Simulation summary

- Ca2BiMnO6 (space group P21/c, No. 14): DFT-r2SCAN bulk modulus 152 GPa
- ScTi2N2 (space group R-3m): DFT-r2SCAN bulk modulus 191 GPa
- rock-salt ScP (space group Fm-3m): DFT-r2SCAN bulk modulus 103 GPa
- Mg3ZnN (space group Pm-3m): DFT-r2SCAN bulk modulus 79 GPa
- double perovskite Ba2CoReO6: r²SCAN+U bulk modulus 141 GPa
- Ba7SiN6 (space group Pbcn): DFT-r2SCAN bulk modulus 56 GPa
- V3CP (space group Cmcm, No. 63): DFT-PBEsol bulk modulus 245 GPa
- Mg(SH)I (space group P63mc): r²SCAN+rVV10 bulk modulus 24 GPa
- NaLuTi2O6 (space group Pmn21, No. 31): DFT-r2SCAN bulk modulus 179 GPa
- MgAl6O10 (space group Cm, No. 8): DFT-r2SCAN bulk modulus 207 GPa
- Mn2Pt5Zn (space group P4/mmm, No. 123): DFT-r2SCAN bulk modulus 207 GPa
- Sr5Bi3O (space group Pnma, No. 62): r²SCAN+rVV10 bulk modulus 34 GPa
- rock-salt dysprosium monophosphide: r²SCAN+rVV10 bulk modulus 95 GPa
- Sc2PbTe (space group R-3m, No. 166): r²SCAN+rVV10 bulk modulus 64 GPa
- Mn2ZnN (space group Cmcm, No. 63): DFT-r2SCAN bulk modulus 104 GPa
- NaAs (space group P21/c): DFT-r2SCAN bulk modulus 28 GPa
- Ba2NiRuO6 (space group P63/mmc, No. 194): DFT-r2SCAN bulk modulus 119 GPa
- NbSbO5 (space group C2/c): DFT-r2SCAN bulk modulus 203 GPa
- Nb7Mo5 (space group Cmmm): DFT-r2SCAN bulk modulus 213 GPa
- NaYIrO4 (space group Amm2, No. 38): DFT-r2SCAN bulk modulus 133 GPa
- RhGa2Si2 (space group C2/m, No. 12): DFT-r2SCAN bulk modulus 125 GPa
- HfGe (space group Cmcm): DFT-r2SCAN bulk modulus 136 GPa
- LiTi3N2 (space group P63/mmc, No. 194): DFT-r2SCAN bulk modulus 91 GPa
- Sc3GaO (space group Pm-3m, No. 221): r²SCAN+rVV10 bulk modulus 115 GPa
- Au2InGa2 (space group P63/mmc, No. 194): DFT-r2SCAN bulk modulus 90 GPa
- PbNiF6 (space group R-3): DFT-r2SCAN bulk modulus 32 GPa
- CrWO4 (space group Cmmm): DFT-r2SCAN bulk modulus 245 GPa
- Y3MgC (space group Pm-3m, No. 221): DFT-r2SCAN bulk modulus 70 GPa
- MgZnSn2Sb4 (space group I-4): r²SCAN+rVV10 bulk modulus 46 GPa
- SrV4O10 (space group P-1, No. 2): DFT-r2SCAN bulk modulus 102 GPa
- Ag2MgGeTe4 (space group I-4): r²SCAN+rVV10 bulk modulus 44 GPa
- Sc3Ru2Au (space group P-3m1, No. 164): DFT-r2SCAN bulk modulus 144 GPa